According to DFT-r2SCAN, YAgW2O8 (C2/m) has an effective hole mass along a direction tilted 13° from the normal to the b–c plane of 1.3 m_e and an effective hole mass along a direction tilted 13° from the c axis of 7.2 m_e.

At the r²SCAN+U level, MnTiO4 (P2/c) shows a first-neighbor distance r(Mn–O) of 1.90 Å and a first-neighbor distance r(Ti–O) of 1.93 Å.